DFT results

Within r2SCAN+rVV10, monoclinic (P21/c) ZrO2 with Gd on 3.12% of the cation sites, Sc on 3.12% of the cation sites and compensating vacancies on 1.56% of the O sites (stress-free, one quasi-random Zr30GdScO63 cell) is found to have an effective coordination number of O of 3.4 and a mean bond length of O of 2.143 Å.
the antipolar Pbca phase of Hf0.5Zr0.5O2 with Ca substituted on 3.12% of the cation sites and 1.56% of the O sites vacant for charge compensation (epitaxially strained to the (001) plane of the polar phase at 0% biaxial strain, in its own lowest-energy orientation, single Zr16Hf15CaO63 SQS) was studied in r2SCAN+rVV10, where its effective coordination number of O equals 3.4 and its mean bond length of O equals 2.141 Å.
polar orthorhombic Hf0.5Zr0.5O2 (space group 29) with cation-site Mg at 9.38% and compensating O vacancies on 4.69% of the O sublattice (fully relaxed, single Zr15Hf14Mg3O61 SQS) was studied in r2SCAN+rVV10, where its effective coordination number of O equals 3.4 and its mean bond length of O equals 2.125 Å.
Within r2SCAN+rVV10, HfO2 in the monoclinic P21/c phase with cation-site fractions of 12.5% Gd and 6.25% Ti and a compensating O-site vacancy fraction of 3.12% (fully relaxed, single Hf26Gd4Ti2O62 SQS) is found to have an effective coordination number of O of 3.3 and a mean bond length of O of 2.119 Å.